First-principles data

diamond cubic silicon [Fd-3m], interstitial Zn (Zn<sub>i</sub>), charge +1, spin 1/2, about Td symmetry, nucleus: Si with 4 Si at 2.36 to 2.42 Å and 1 Zn at 2.76 Å, 2.76 Å from the atom with the most spin, mean of 6 alike / DD-PBE0 on HSE06 geometries (remark: probably depends on the cell's size) / net spin on the atom (in its Voronoi cell): 0.016 electrons